Relaxed structures from a DFT study of interstitial H in amorphous In-W-Zn oxide (In:W:Zn = 3:1:2)

They can include metastable forms and reference structures, such as a clean host or a free molecule. Learned potentials proposed many of the starting structures, and made any amorphous part.

A periodic cell (HIn30O95W10Zn20, charge +1), relaxed in r2SCAN:
156
Lattice="12.5605 0 0 0 12.5605 0 0 0 12.5605" pbc="T T T"
Zn 4.66 4.784 0.103
O 11.371 7.349 0.1
In 5.11 10.544 0.068
In 1.533 4.967 0.465
O 4.935 1.207 0.646
Zn 2.804 8.081 0.587
O 1.065 9.229 0.606
O 11.763 0.755 0.696
O 6.654 11.795 0.684
In 10.793 4.719 0.822
O 6.482 4.314 0.913
In 8.041 2.892 1.034
O 9.742 11.735 1.13
O 1.934 0.655 1.262
Zn 5.729 7.682 1.329
W 11.835 8.647 1.254
O 4.328 9.056 1.401
In 1.476 11.262 1.387
O 2.161 6.616 1.511
In 3.229 2.222 1.606
O 3.581 4.298 1.644
O 7.493 6.925 1.618
O 10.09 2.943 1.861
O 0.31 4.07 2.021
O 10.153 8.972 1.957
W 5.919 0.277 2.11
O 7.548 1.173 2.063
O 12.18 10.552 2.331
Zn 11.021 1.327 2.435
O 9.995 5.71 2.427
O 4.764 11.398 2.385
O 12.403 7.607 2.544
In 6.526 5.073 2.939
O 5.144 6.626 2.861
O 4.808 1.559 3.002
In 8.955 7.513 3.022
In 3.258 5.891 3.131
O 2.323 10.529 3.138
In 10.079 10.846 3.123
O 7.768 3.451 3.254
O 5.895 9.249 3.615
W 4.061 9.809 3.552
O 2.324 2.667 3.717
W 0.619 3.657 3.749
In 9.743 4.08 3.716
O 9.995 0.313 3.776
O 12.248 2.123 3.784
O 6.711 12.338 3.863
O 3.428 8.234 4.023
O 1.522 5.363 4.116
O 8.707 9.522 4.099
In 8.149 1.367 4.335
O 7.561 6.361 4.347
O 4.753 4.654 4.434
In 0.55 10.365 4.448
O 11.692 4.59 4.46
In 12.306 6.659 4.471
Zn 5.904 7.499 4.498
Zn 7.099 10.53 4.459
In 4.411 2.682 4.65
O 10.27 7.188 4.789
O 0.644 8.415 5.045
O 0.382 12.369 5.024
O 11.052 10.597 5.066
O 4.226 10.741 5.071
O 9.483 2.753 5.282
In 1.665 1.241 5.479
O 6.371 2.218 5.542
Zn 10.985 0.025 5.645
O 1.099 3.254 5.901
Zn 8.716 6.231 5.855
In 9.979 9.009 5.924
O 3.677 1.337 6.026
O 8.611 0.063 6.177
Zn 4.685 12.163 6.235
Zn 4.8 5.333 6.255
O 5.328 7.226 6.342
O 6.954 10.452 6.449
O 0.169 5.894 6.644
O 1.789 10.363 6.648
O 2.832 5.332 6.76
O 8.465 7.874 6.842
Zn 0.777 8.167 6.899
In 10.063 3.118 7.229
W 1.316 4.541 7.288
O 9.429 5.203 7.306
O 6.233 0.26 7.357
W 6.355 2.145 7.382
O 5.67 3.998 7.352
O 11.411 8.255 7.38
O 10.968 1.044 7.459
Zn 3.804 7.577 7.517
In 6.676 8.535 7.535
W 8.117 11.532 7.527
O 9.612 10.576 7.556
O 1.438 0.565 7.696
Zn 11.062 6.348 7.706
O 7.97 2.485 7.906
O 12.03 3.597 7.891
O 3.724 11.981 7.958
O 2.097 7.89 8.139
W 1.725 11.313 8.109
O 2.34 3.171 8.307
Zn 0.037 1.748 8.409
Zn 3.313 1.386 8.469
O 4.847 8.95 8.549
O 0.074 10.959 8.758
O 5.234 2.097 8.914
Zn 11.385 9.472 8.862
Zn 8.581 6.019 9.011
O 7.249 10.223 8.952
O 8.311 0.01 9.081
O 0.941 5.181 9.069
O 4.308 6.259 9.099
Zn 10.07 0.888 9.212
In 5.01 10.866 9.23
In 5.44 4.571 9.386
O 7.257 7.576 9.392
O 9.996 2.845 9.555
O 10.535 5.995 9.623
O 2.577 10.619 9.594
O 9.775 8.897 9.818
In 1.846 6.908 9.927
In 11.664 4.139 10.011
O 7.377 4.882 10.119
O 0.151 8.353 10.183
O 0.327 2.319 10.273
In 2.393 3.449 10.425
O 2.984 1.281 10.498
In 4.923 7.709 10.457
W 8.097 8.996 10.522
Zn 8.438 3.279 10.573
Zn 11.078 7.431 10.771
O 5.574 12.087 10.784
O 4.594 3.64 11.042
O 10.195 12.519 10.979
In 5.031 1.569 11.129
In 1.343 9.835 11.097
O 2.493 5.411 11.234
O 2.95 8.286 11.199
O 6.032 9.302 11.206
In 7.679 12.398 11.255
O 8.368 10.503 11.469
O 7.423 1.875 11.569
O 8.403 7.705 11.716
O 0.438 11.698 11.831
H 3.075 11.887 11.809
O 12.198 4.781 11.936
In 1.019 1.214 11.962
O 9.025 4.338 12.249
O 5.46 6.545 12.158
In 7.514 5.854 12.293
O 11.229 9.998 12.284
O 3.08 11.044 12.294
W 10.993 11.803 12.423
O 2.014 2.97 12.498

A periodic cell (HIn30O95W10Zn20, charge +1), relaxed in HSE06:
156
Lattice="12.5605 0 0 0 12.5605 0 0 0 12.5605" pbc="T T T"
Zn 4.69 4.76 0.11
O 11.378 7.366 0.109
In 5.106 10.528 0.11
In 1.514 4.945 0.436
O 4.933 1.216 0.645
Zn 2.793 8.069 0.605
O 1.07 9.229 0.61
O 11.765 0.751 0.683
O 6.634 11.801 0.67
In 10.771 4.723 0.822
O 6.502 4.342 0.942
In 8.037 2.908 1.029
O 9.766 11.729 1.123
O 1.931 0.644 1.245
W 11.841 8.652 1.261
Zn 5.717 7.664 1.371
O 4.324 9.044 1.418
In 1.485 11.257 1.386
O 2.188 6.559 1.488
In 3.218 2.198 1.603
O 3.604 4.25 1.637
O 7.499 6.951 1.633
O 10.085 2.95 1.845
O 7.526 1.188 2.024
O 0.347 4.048 2.027
O 10.175 8.966 1.97
W 5.924 0.285 2.096
O 12.193 10.547 2.33
Zn 11.016 1.331 2.421
O 9.983 5.702 2.426
O 4.791 11.394 2.377
O 12.42 7.61 2.531
O 5.13 6.592 2.888
O 4.791 1.529 2.997
In 6.535 5.059 2.97
In 8.962 7.514 3.028
In 3.264 5.807 3.101
O 2.333 10.544 3.134
In 10.083 10.853 3.119
O 7.782 3.439 3.257
O 5.889 9.251 3.63
W 4.065 9.823 3.561
O 2.317 2.655 3.729
W 0.623 3.65 3.748
In 9.756 4.067 3.702
O 9.988 0.318 3.768
O 12.245 2.133 3.783
O 6.741 12.355 3.828
O 3.431 8.274 4.037
O 1.531 5.349 4.112
O 8.717 9.541 4.079
In 8.156 1.376 4.34
O 7.568 6.352 4.34
O 4.755 4.605 4.436
O 11.701 4.601 4.425
In 0.552 10.372 4.432
In 12.318 6.664 4.458
Zn 5.901 7.493 4.502
Zn 7.102 10.538 4.455
In 4.415 2.641 4.645
O 10.285 7.202 4.776
O 0.628 8.431 5.035
O 11.06 10.603 5.049
O 0.405 12.365 5.034
O 4.226 10.762 5.061
O 9.478 2.775 5.285
In 1.664 1.248 5.493
Zn 11.006 0.029 5.642
O 6.365 2.228 5.557
O 1.075 3.248 5.902
Zn 8.722 6.259 5.859
In 9.994 9.021 5.907
O 3.666 1.327 6.031
O 8.594 0.078 6.181
Zn 4.798 5.314 6.246
O 5.332 7.205 6.344
Zn 4.675 12.148 6.282
O 6.931 10.481 6.456
O 0.168 5.885 6.615
O 1.805 10.362 6.685
O 2.821 5.288 6.774
O 8.443 7.927 6.776
Zn 0.778 8.167 6.886
In 10.06 3.125 7.23
W 1.295 4.542 7.284
O 9.428 5.215 7.309
O 6.239 0.288 7.363
W 6.359 2.157 7.388
O 5.684 4.008 7.369
O 11.406 8.256 7.376
O 10.97 1.062 7.463
Zn 3.82 7.574 7.534
In 6.671 8.546 7.52
O 9.583 10.591 7.526
W 8.104 11.548 7.514
O 1.451 0.547 7.707
Zn 11.072 6.341 7.707
O 7.965 2.494 7.907
O 12.013 3.607 7.891
O 3.735 11.957 8.007
O 2.095 7.854 8.123
W 1.748 11.307 8.132
O 2.284 3.161 8.316
Zn 0.053 1.762 8.404
Zn 3.316 1.386 8.468
O 4.86 8.946 8.535
O 0.105 10.955 8.774
O 5.229 2.111 8.901
Zn 11.426 9.451 8.872
O 7.259 10.214 8.947
O 0.907 5.203 9.035
Zn 8.588 6.008 9.025
O 8.312 0.002 9.074
O 4.328 6.262 9.128
Zn 10.061 0.898 9.214
In 4.997 10.819 9.308
In 5.451 4.579 9.392
O 7.29 7.599 9.353
O 9.995 2.857 9.562
O 10.545 5.992 9.63
O 2.581 10.6 9.62
O 9.789 8.908 9.837
In 1.843 6.9 9.912
In 11.665 4.135 10.011
O 7.37 4.895 10.132
O 0.162 8.351 10.188
O 0.318 2.32 10.284
In 2.39 3.426 10.423
O 2.981 1.293 10.495
In 4.905 7.708 10.479
W 8.105 9.027 10.47
Zn 8.441 3.298 10.587
Zn 11.095 7.422 10.779
O 5.582 12.138 10.757
O 4.6 3.639 11.034
O 10.228 12.492 10.977
In 5.01 1.574 11.129
O 5.934 9.375 11.139
In 1.349 9.82 11.11
O 2.44 5.379 11.197
O 2.929 8.252 11.205
In 7.654 12.414 11.244
O 8.328 10.52 11.434
O 7.452 1.881 11.582
O 8.303 7.759 11.696
O 0.447 11.691 11.842
H 3.083 11.876 11.83
O 12.17 4.768 11.948
In 1.004 1.216 11.965
O 5.457 6.552 12.173
O 9.006 4.373 12.264
In 7.511 5.889 12.322
O 11.244 9.998 12.297
O 3.094 11.036 12.309
W 11.009 11.796 12.421
O 2.011 2.958 12.495

A periodic cell (In30O95W10Zn20), relaxed in r2SCAN:
155
Lattice="12.5605 0 0 0 12.5605 0 0 0 12.5605" pbc="T T T"
Zn 4.692 4.754 0.109
O 11.268 7.295 0.123
In 4.92 10.573 0.076
In 1.571 4.924 0.468
O 4.917 1.185 0.642
Zn 2.814 8.083 0.612
O 1.004 9.122 0.613
O 11.766 0.74 0.67
O 6.574 11.746 0.664
In 10.814 4.749 0.824
O 6.513 4.3 0.916
In 8.073 2.866 1.019
O 9.746 11.735 1.141
W 11.809 8.609 1.244
O 1.877 0.648 1.33
Zn 5.757 7.678 1.353
In 1.549 11.209 1.385
O 2.182 6.588 1.512
O 4.341 9.012 1.484
In 3.215 2.184 1.615
O 3.586 4.266 1.638
O 7.518 6.912 1.638
O 10.114 2.938 1.846
O 7.54 1.136 2.032
O 0.331 4.058 2.023
O 10.141 8.973 1.992
W 5.912 0.246 2.098
O 12.208 10.527 2.34
Zn 11.051 1.307 2.403
O 4.752 11.386 2.431
O 9.998 5.692 2.451
O 12.364 7.554 2.536
In 6.556 5.043 2.941
O 5.169 6.589 2.865
O 4.813 1.542 2.996
In 8.97 7.506 3.05
In 3.277 5.865 3.131
In 10.091 10.839 3.122
O 7.789 3.408 3.246
O 2.338 10.47 3.172
O 5.919 9.219 3.647
W 4.073 9.759 3.578
O 2.334 2.647 3.731
In 9.764 4.045 3.711
O 10.014 0.313 3.767
O 12.252 2.114 3.777
W 0.631 3.641 3.752
O 6.729 12.322 3.857
O 1.534 5.346 4.118
O 3.454 8.184 4.074
O 8.722 9.517 4.133
In 8.16 1.349 4.319
O 4.761 4.621 4.426
O 7.583 6.323 4.36
In 0.545 10.356 4.428
O 11.704 4.573 4.463
In 12.313 6.641 4.466
Zn 5.922 7.462 4.502
Zn 7.109 10.52 4.467
In 4.431 2.649 4.65
O 10.284 7.179 4.814
O 0.632 8.406 5.039
O 0.389 12.361 5.025
O 11.061 10.596 5.073
O 4.251 10.709 5.089
O 9.493 2.739 5.289
In 1.68 1.224 5.479
O 6.396 2.228 5.529
Zn 10.992 0.019 5.645
O 1.102 3.24 5.897
Zn 8.738 6.216 5.868
In 10.005 9.007 5.947
O 3.696 1.314 6.039
O 8.64 0.051 6.169
Zn 4.804 5.309 6.243
O 5.345 7.188 6.338
Zn 4.716 12.115 6.266
O 6.951 10.453 6.465
O 0.169 5.884 6.64
O 1.814 10.35 6.63
O 2.835 5.326 6.742
O 8.483 7.864 6.847
Zn 0.797 8.148 6.884
In 10.081 3.103 7.236
O 6.26 0.275 7.331
O 5.705 4.005 7.337
W 1.323 4.531 7.281
O 9.446 5.191 7.323
W 6.38 2.147 7.371
O 11.435 8.25 7.41
O 10.978 1.029 7.471
Zn 3.817 7.54 7.518
In 6.684 8.514 7.52
O 9.62 10.574 7.549
W 8.128 11.531 7.52
O 1.465 0.553 7.681
Zn 11.078 6.338 7.717
O 7.993 2.481 7.908
O 12.048 3.579 7.894
O 3.755 11.965 7.983
O 2.102 7.847 8.129
W 1.774 11.294 8.094
O 2.353 3.176 8.283
Zn 3.337 1.391 8.406
Zn 0.052 1.719 8.417
O 4.862 8.923 8.494
O 0.125 10.96 8.755
O 5.243 2.115 8.889
Zn 11.504 9.427 8.925
Zn 8.589 6.012 9.023
O 7.308 10.166 8.959
O 0.949 5.174 9.065
O 4.326 6.23 9.106
O 8.309 12.557 9.073
Zn 10.076 0.87 9.227
In 4.952 10.777 9.347
In 5.454 4.536 9.384
O 7.256 7.558 9.382
O 2.63 10.523 9.541
O 10.014 2.832 9.558
O 10.556 5.981 9.633
O 9.824 8.88 9.84
In 1.865 6.897 9.939
In 11.685 4.112 10.022
O 7.388 4.862 10.122
O 0.2 8.369 10.237
O 0.341 2.291 10.275
O 2.954 1.304 10.423
In 2.376 3.439 10.408
In 4.964 7.678 10.458
W 8.132 9.03 10.462
Zn 8.465 3.277 10.584
O 5.61 12.159 10.714
Zn 11.138 7.399 10.785
O 4.61 3.614 11.049
O 10.173 12.493 10.976
In 4.955 1.536 11.122
O 5.868 9.426 11.121
O 2.503 5.376 11.229
O 2.985 8.213 11.212
In 1.474 9.856 11.157
In 7.661 12.399 11.28
O 8.347 10.5 11.466
O 7.504 1.876 11.612
O 8.287 7.752 11.703
O 0.386 11.669 11.786
In 1.148 1.098 11.911
O 12.226 4.786 11.937
O 9.054 4.362 12.249
O 5.482 6.536 12.177
In 7.536 5.859 12.303
O 11.194 9.973 12.325
O 2.937 10.912 12.369
W 10.996 11.794 12.418
O 2.035 2.917 12.483

A periodic cell (HIn30O95W10Zn20, net moment 1 μB), relaxed in r2SCAN:
156
Lattice="12.5605 0 0 0 12.5605 0 0 0 12.5605" pbc="T T T"
Zn 4.738 4.947 0.062
In 4.51 11.023 0.246
O 11.45 7.252 0.27
O 4.743 0.968 0.543
In 1.588 4.786 0.495
Zn 2.709 8.127 0.667
O 0.978 9.298 0.696
O 6.544 11.794 0.653
In 10.863 4.74 0.841
O 6.569 4.474 0.898
O 12.131 0.296 0.957
In 8.083 2.957 1.01
O 9.796 11.738 1.268
O 7.593 7.3 1.44
Zn 5.761 7.921 1.367
W 11.875 8.589 1.402
O 3.566 4.28 1.484
O 2.128 6.566 1.464
O 4.174 9.192 1.464
In 3.248 2.153 1.581
In 1.288 11.445 1.68
O 10.183 2.89 1.847
O 7.626 1.15 1.97
W 5.997 0.296 2.11
O 0.286 4.163 2.075
O 10.181 8.943 2.051
O 9.928 5.697 2.417
O 2.169 0.571 2.474
Zn 11.152 1.291 2.462
O 4.729 11.5 2.475
O 12.184 10.433 2.561
O 5.186 6.618 2.73
O 12.441 7.565 2.691
O 5.056 1.796 2.831
In 6.477 5.007 2.97
In 8.907 7.529 3.046
In 3.277 5.906 3.059
O 7.79 3.417 3.198
In 10.098 10.813 3.231
O 2.295 10.42 3.257
O 5.924 9.211 3.471
W 4.033 9.763 3.538
O 2.457 2.947 3.63
O 12.505 2.063 3.726
In 9.758 4.069 3.68
O 10.079 0.319 3.823
W 0.688 3.746 3.811
O 6.769 12.336 3.825
O 1.543 5.442 4.109
O 3.512 8.147 4.05
O 8.675 9.506 4.184
In 8.202 1.37 4.317
O 7.507 6.349 4.328
O 4.756 4.682 4.391
In 1.821 0.925 4.498
O 11.686 4.544 4.501
Zn 5.82 7.506 4.46
Zn 7.024 10.488 4.463
In 4.455 2.679 4.61
In 12.241 6.628 4.595
In 0.553 10.244 4.646
O 10.191 7.151 4.841
O 4.373 10.669 5.041
O 0.723 8.297 5.141
O 11.037 10.514 5.158
O 0.415 12.248 5.183
O 9.474 2.794 5.259
O 6.386 2.357 5.521
O 3.592 1.144 5.648
Zn 11.045 12.517 5.665
O 1.187 3.356 5.828
Zn 8.626 6.233 5.902
In 9.905 8.963 6.022
O 8.562 0.137 6.12
Zn 4.813 5.394 6.215
Zn 4.709 12.13 6.222
O 5.279 7.295 6.34
O 2.031 10.372 6.51
O 6.859 10.518 6.472
O 0.218 5.87 6.681
O 2.871 5.418 6.764
O 8.374 7.818 7.008
Zn 0.806 7.976 6.968
In 10.108 3.088 7.204
O 6.253 0.412 7.298
O 10.876 1.039 7.346
O 5.829 4.201 7.33
W 1.425 4.467 7.263
O 9.48 5.159 7.277
W 6.414 2.268 7.371
O 11.386 8.145 7.363
O 9.53 10.629 7.402
W 8.079 11.615 7.476
Zn 3.756 7.62 7.596
In 6.574 8.603 7.573
Zn 11.138 6.246 7.714
O 1.46 0.532 7.789
O 8.03 2.563 7.946
O 12.111 3.492 7.86
O 3.772 12.012 7.925
W 1.732 11.296 7.979
O 2.483 3.199 8.239
Zn 3.334 1.373 8.329
O 2.053 7.968 8.298
Zn 12.524 1.611 8.383
O 0.067 10.798 8.398
O 4.782 9.079 8.513
O 5.218 2.284 8.792
Zn 11.646 9.236 8.908
O 8.381 0.019 9.046
O 7.386 10.196 8.957
O 0.998 5.12 9.09
Zn 8.794 5.712 9.07
O 4.26 6.384 9.211
Zn 10.125 0.841 9.312
H 11.766 0.347 9.408
In 5.467 4.733 9.36
In 4.772 10.949 9.433
O 10.058 2.826 9.602
O 10.682 5.905 9.617
O 9.875 9.327 9.64
O 2.451 10.758 9.619
O 6.953 7.801 9.686
In 11.796 4.049 10.006
In 1.797 6.851 10.027
O 7.424 4.92 10.12
O 0.52 2.277 10.2
O 3.164 1.335 10.349
W 8.266 9.043 10.299
In 2.457 3.412 10.41
O 0.055 8.297 10.353
In 4.844 7.937 10.535
O 5.799 12.412 10.473
Zn 8.491 3.28 10.627
O 4.681 3.723 11.029
Zn 10.967 7.296 10.961
In 5.19 1.698 11.111
O 9.889 0.01 11.243
In 1.285 9.905 11.18
O 5.089 9.885 11.217
O 2.525 5.305 11.29
O 8.921 7.505 11.251
O 2.764 8.28 11.277
O 0.064 11.753 11.27
In 7.68 12.32 11.328
In 1.448 0.776 11.499
O 7.455 1.923 11.64
O 8.055 10.222 11.606
O 12.268 4.699 11.944
O 5.529 6.739 12.161
O 9.08 4.414 12.262
In 7.633 6.063 12.272
O 11.157 9.977 12.395
O 1.965 2.576 12.525
O 2.46 11.534 12.461
W 10.974 11.751 12.477

A periodic cell (HIn30O95W10Zn20, net moment 1 μB), relaxed in HSE06:
156
Lattice="12.5605 0 0 0 12.5605 0 0 0 12.5605" pbc="T T T"
Zn 4.829 4.919 0.067
O 11.434 7.208 0.298
In 4.351 11.048 0.261
O 4.647 0.823 0.49
In 1.627 4.74 0.459
Zn 2.693 8.09 0.697
O 0.953 9.227 0.709
In 8.162 2.982 0.924
O 6.65 4.506 0.943
In 10.899 4.846 0.853
O 6.341 11.452 0.91
O 12.101 0.245 0.953
O 7.406 1.038 1.337
O 9.782 11.676 1.306
O 3.61 4.201 1.448
Zn 5.751 7.958 1.448
W 11.875 8.541 1.433
In 3.242 2.097 1.538
O 2.187 6.484 1.451
O 7.61 7.44 1.453
O 4.12 9.227 1.501
In 1.24 11.42 1.71
O 10.22 2.921 1.783
O 0.372 4.098 2.068
O 10.207 8.893 2.105
W 5.92 0.219 2.216
O 2.15 0.546 2.435
Zn 11.181 1.313 2.405
O 9.909 5.668 2.468
O 12.181 10.374 2.554
O 4.59 11.598 2.613
O 5.213 6.55 2.749
O 12.458 7.503 2.692
O 5.096 1.795 2.806
In 6.514 4.898 3.022
In 3.323 5.784 3.025
In 8.907 7.499 3.065
O 7.83 3.204 3.171
In 10.104 10.784 3.239
O 2.262 10.372 3.262
O 5.888 9.212 3.467
O 2.502 2.878 3.648
W 3.988 9.712 3.562
O 12.535 2.031 3.737
In 9.79 3.998 3.663
O 6.912 12.376 3.716
O 10.112 0.339 3.768
W 0.728 3.696 3.796
O 1.6 5.375 4.102
O 3.499 8.112 4.077
O 8.702 9.454 4.216
O 7.518 6.296 4.324
In 8.286 1.396 4.433
O 11.729 4.512 4.439
O 4.822 4.609 4.434
In 1.919 0.861 4.46
Zn 5.803 7.461 4.457
Zn 7.047 10.418 4.487
In 4.484 2.618 4.635
In 12.273 6.569 4.592
In 0.582 10.191 4.663
O 10.209 7.125 4.86
O 11.075 10.499 5.124
O 4.322 10.605 5.053
O 0.514 12.198 5.126
O 0.673 8.261 5.163
O 9.507 2.836 5.336
Zn 11.175 12.539 5.482
O 3.664 1.037 5.624
O 6.385 2.287 5.612
O 1.189 3.344 5.825
Zn 8.652 6.185 5.88
In 10.004 8.894 5.995
O 8.566 12.554 5.976
Zn 4.853 5.369 6.267
Zn 4.727 11.992 6.32
O 5.322 7.284 6.36
O 6.779 10.494 6.426
O 2.064 10.292 6.568
O 0.245 5.854 6.654
O 2.903 5.328 6.791
Zn 0.792 7.955 6.998
O 11.039 1.016 7.232
W 1.427 4.45 7.247
O 9.538 5.156 7.235
In 10.091 3.124 7.298
O 8.378 7.617 7.261
O 9.423 10.429 7.282
O 6.392 0.349 7.411
O 5.807 4.16 7.449
O 11.386 8.123 7.417
W 8.132 11.597 7.445
W 6.391 2.229 7.451
Zn 3.82 7.742 7.605
In 6.619 8.657 7.572
Zn 11.191 6.196 7.743
O 1.498 0.475 7.801
H 10.432 0.479 7.771
O 12.105 3.52 7.845
W 1.702 11.226 8.014
O 3.851 11.939 8.04
O 7.981 2.566 8.058
Zn 3.297 1.295 8.32
Zn 0.091 1.683 8.32
O 2.384 3.14 8.253
O 2.088 7.928 8.276
O 12.551 10.832 8.258
O 4.857 9.148 8.532
O 8.874 0.1 8.684
O 5.115 2.131 8.748
Zn 8.704 6.189 8.794
Zn 11.592 9.291 8.925
O 7.324 10.456 8.949
O 0.99 5.15 9.063
O 4.277 6.486 9.275
In 5.512 4.867 9.433
In 5.206 11.07 9.393
O 10.068 2.997 9.571
O 10.63 5.948 9.624
O 2.299 10.694 9.627
O 9.84 9.589 9.671
O 6.979 8.063 9.771
In 11.83 4.11 10
O 7.47 5.29 10.043
In 1.935 6.808 9.987
Zn 9.246 1.334 10.083
O 0.444 2.231 10.192
O 0.044 8.329 10.324
O 3.102 1.286 10.361
In 2.406 3.337 10.393
W 8.312 9.18 10.42
Zn 8.602 3.821 10.584
In 4.837 8.071 10.573
O 6.141 12.558 10.593
O 4.798 3.687 11.009
Zn 11.034 7.287 10.959
In 5.08 1.641 11.076
O 2.557 5.211 11.24
In 1.241 9.853 11.212
O 4.973 10.043 11.178
O 8.991 7.715 11.321
O 2.753 8.25 11.307
O 12.516 11.726 11.266
O 9.772 12.475 11.367
In 1.345 0.749 11.497
O 7.946 2.072 11.467
O 7.971 10.313 11.703
O 12.295 4.694 11.954
In 7.621 12.405 12.065
O 5.537 6.799 12.173
O 9.107 4.657 12.308
In 7.644 6.227 12.325
O 11.129 9.916 12.443
O 1.944 2.532 12.506
O 2.316 11.5 12.463
W 10.956 11.682 12.488

A periodic cell (HIn30O95W10Zn20, charge -1), relaxed in r2SCAN:
156
Lattice="12.5605 0 0 0 12.5605 0 0 0 12.5605" pbc="T T T"
Zn 4.716 4.962 0.048
In 4.511 11.011 0.25
O 11.434 7.232 0.282
O 4.772 0.997 0.548
In 1.585 4.771 0.498
O 6.543 11.791 0.645
Zn 2.703 8.124 0.672
O 0.974 9.28 0.689
In 10.861 4.752 0.832
O 6.555 4.488 0.869
O 12.094 0.309 1.006
In 8.07 2.967 0.994
O 9.78 11.685 1.331
O 7.587 7.288 1.442
Zn 5.761 7.918 1.357
W 11.871 8.581 1.403
O 3.575 4.284 1.493
O 2.127 6.558 1.462
O 4.181 9.178 1.461
In 3.26 2.154 1.587
In 1.278 11.463 1.667
O 10.171 2.907 1.841
O 7.627 1.151 1.95
W 6.002 0.298 2.102
O 0.283 4.158 2.079
O 10.189 8.926 2.083
O 9.928 5.715 2.407
O 2.192 0.564 2.472
Zn 11.131 1.306 2.469
O 12.191 10.423 2.546
O 4.732 11.494 2.458
O 5.176 6.63 2.729
O 12.451 7.561 2.693
O 5.057 1.784 2.848
In 6.466 5.024 2.945
In 3.27 5.901 3.06
In 8.898 7.535 3.054
O 7.76 3.432 3.154
O 2.3 10.405 3.223
In 10.107 10.809 3.26
O 5.929 9.216 3.481
W 4.037 9.769 3.531
O 2.459 2.942 3.634
O 12.504 2.056 3.729
In 9.728 4.095 3.658
O 10.067 0.332 3.826
W 0.677 3.738 3.819
O 6.772 12.335 3.812
O 1.539 5.438 4.105
O 3.517 8.156 4.058
O 8.672 9.509 4.202
In 8.196 1.376 4.316
O 7.505 6.349 4.325
O 4.749 4.693 4.388
In 1.854 0.923 4.492
O 11.674 4.535 4.497
Zn 5.816 7.509 4.463
Zn 7.025 10.496 4.482
In 4.459 2.689 4.616
In 12.243 6.622 4.597
In 0.572 10.227 4.633
O 10.193 7.149 4.844
O 4.364 10.694 5.023
O 0.446 12.23 5.117
O 9.397 2.856 5.228
O 0.728 8.289 5.151
O 11.06 10.513 5.159
O 6.383 2.352 5.521
Zn 11.098 0.012 5.62
O 3.609 1.15 5.662
O 1.183 3.361 5.82
Zn 8.626 6.233 5.906
In 9.916 8.967 6.025
O 8.493 0.144 6.115
Zn 4.782 5.402 6.216
Zn 4.729 12.126 6.233
O 5.272 7.3 6.34
O 2.059 10.376 6.495
O 6.825 10.542 6.481
O 0.218 5.875 6.674
O 2.852 5.431 6.768
O 8.361 7.833 6.982
Zn 0.798 7.955 6.98
O 10.898 1.111 7.178
In 10.147 3.067 7.153
O 6.24 0.43 7.341
O 5.821 4.214 7.314
W 1.418 4.447 7.278
O 9.496 5.146 7.26
W 6.413 2.28 7.373
O 11.377 8.135 7.375
O 9.515 10.633 7.383
W 8.079 11.634 7.489
Zn 3.748 7.619 7.595
In 6.57 8.622 7.565
Zn 11.146 6.23 7.713
O 1.464 0.5 7.784
O 8.027 2.583 7.934
O 12.144 3.507 7.868
O 3.788 12.007 7.932
W 1.755 11.272 7.982
O 2.514 3.2 8.223
Zn 3.326 1.365 8.337
O 2.051 7.987 8.307
Zn 12.486 1.529 8.388
O 0.111 10.731 8.401
O 4.776 9.08 8.511
O 5.229 2.322 8.812
Zn 11.636 9.22 8.926
O 8.429 0.038 9.046
O 7.371 10.219 8.96
O 1.019 5.133 9.093
Zn 8.83 5.603 9.066
O 4.255 6.381 9.211
Zn 10.209 0.817 9.292
In 5.458 4.723 9.35
In 4.797 10.951 9.435
H 11.723 0.334 9.481
O 10.051 2.849 9.576
O 10.694 5.893 9.618
O 9.862 9.341 9.633
O 2.473 10.763 9.638
O 6.941 7.817 9.685
In 11.809 4.022 10.002
In 1.805 6.852 10.033
O 7.417 4.913 10.115
O 0.586 2.334 10.208
W 8.259 9.04 10.3
O 3.174 1.325 10.353
In 2.463 3.417 10.413
O 0.054 8.284 10.368
In 4.841 7.941 10.527
O 5.819 12.422 10.466
Zn 8.5 3.256 10.616
O 4.674 3.729 11.031
Zn 10.971 7.273 10.969
In 5.194 1.703 11.107
O 8.921 7.508 11.25
In 1.292 9.905 11.184
O 5.097 9.885 11.218
O 2.539 5.312 11.306
O 2.77 8.281 11.282
In 7.689 12.319 11.33
O 9.852 12.54 11.35
O 0.077 11.715 11.387
In 1.421 0.792 11.479
O 7.449 1.932 11.637
O 8.031 10.205 11.611
O 12.27 4.707 11.941
O 5.527 6.75 12.153
O 9.079 4.421 12.252
In 7.627 6.063 12.256
O 11.119 9.94 12.416
O 1.976 2.567 12.547
O 2.482 11.538 12.471
W 10.958 11.722 12.534
